1. SnH3F9 (Cc): r²SCAN+rVV10 calculated minimum direct energy gap 4.55 eV, calculated Eg (with SOC) 4.54 eV
2. cesium plutonium tin sulfide (Cs3Pu3SnS8) (R-3m): DFT-HSE06 calculated minimum direct energy gap 0.24 eV
3. TiSn(PO4)2 (P21/m): DFT-HSE06 calculated minimum direct energy gap 3.09 eV, calculated Eg (with SOC) 3.01 eV, calculated min. direct gap (incl. SOC) 3.08 eV
4. C18H16FNO2S2 (P-1): DFT-HSE06 calculated minimum direct energy gap 4.19 eV, calculated Eg (with SOC) 4.16 eV